With optB86b-vdW, we obtain for a 2D slab of hexagonal BiVC2 (#186) (2 layers) (remark: doubtful) an electron work function of 5.9 eV.

Calculations on a phosphorus substitutional on nitrogen in TiN (1 in 16) with r²SCAN yield a cell length a of 4.294 angstrom, an avg. dopant–NN distance (6 neighbors) of 2.295 angstrom and a lattice volume change on a per-atom basis of 3.901 %.

Calculations on a neutral Si vacancy in In2Si2O7 (C2/m) (33-atom cell) with HSE06@PBE yield a calculated energy gap between occupied and unoccupied states of 1.978 eV, a M_tot per cell of 4 μ_B and a largest atomic spin magnetic moment of 0.618 μ_B.

Calculations on the (0 0 1) facet of monoclinic TaNSe (#14) (8.4 Å film) with GGA-PBEsol yield a specific surface energy of 1.3 J m-2.

With r2SCAN+rVV10, we obtain for rhombohedral NiBr2 (#166) a total magnetic moment per atom of 0.7 μB/atom.

With rigid-ion Morse (force field), we obtain for tetragonal ordered Mg0.5Zn0.5O (#123) a Hill shear modulus of 106.4 GPa, a modulus of elasticity (Hill average) of 266.1 GPa, an enthalpy of mixing ΔH_mix from the Fm-3m end members ZnO and MgO of 3.407 meV/atom, a Hill-averaged Poisson ratio of 0.251, a longitudinal wave speed cL in a polycrystal of 7.669 km s⁻¹ and a shear sound speed (polycrystalline) of 4.423 km s⁻¹.

Calculations on a zinc substitutional on aluminum (next to 9 Al, 2 Mo and 3 Ru) in orthorhombic MoRuAl4 (#65) (1 in 24) with MACE-MPA-0 (machine-learned potential) yield a ΔE_sub of 0.9 eV.

Calculations on the (0 1 0) facet of tetragonal PdIn2 (#139) (7.3 Å film) with r²SCAN yield a mean nearest-neighbour distance of 2.828 angstrom, a film thickness (nucleus to nucleus) of 5.737 angstrom and a minimum nearest-neighbour distance of 2.752 angstrom.